post-reaction complex for the gas-phase ligand metathesis ScBr3 + AlCl3 → ScBr2Cl + AlBrCl2, singlet / ωB97X-D3(BJ) / distance between the Sc and Br atoms whose bond is broken in the reaction 4.80 angstrom / Mayer bond index of the Sc-Br bond that the reaction cleaves 0.00 / distance between the Al and Cl atoms whose bond is broken in the reaction 2.25 angstrom / Mayer bond index of the Al-Cl bond that the reaction cleaves 0.70 / distance between the Sc and Cl atoms that become bonded in the reaction 2.45 angstrom / bond order (Mayer) of the Sc–Cl bond formed on going from reactants to products 0.61